First-principles data

MoGaO4 (Cmmm) by r2SCAN → enthalpy of formation -2.1 eV per atom
C2Hf4PbSe (P-6m2, No. 187) by PBEsol → enthalpy of formation -1.0 eV per atom